- Cu (space group Fm-3m), pair of substitutional magnesium atoms on the Cu sublattice, supercell size: 108 sites: PBEsol on rescaled r²SCAN geometries (remark: not checked against measurements; only an order of magnitude, with no vibrational entropy) log₁₀ K_eq for the pairing reaction X + Y ⇌ XY at 100 °C (dilute limit, concentrations normalized per host atom) 1.3, log₁₀ K_eq for the pairing reaction X + Y ⇌ XY at 400 °C (dilute limit, concentrations normalized per host atom) 1.3
- Mo (space group Im-3m), interstitial O paired with Mg substituting for Mo, supercell size: 108 sites: r2SCAN meta-GGA (remark: not checked against measurements; the interaction reaches far, so further shells and periodic images may matter; only an order of magnitude, with no vibrational entropy) log₁₀ K_eq for the pairing reaction X + Y ⇌ XY at 100 °C (dilute limit, concentrations normalized per host atom) 17.8, log₁₀ K_eq for the pairing reaction X + Y ⇌ XY at 400 °C (dilute limit, concentrations normalized per host atom) 10.0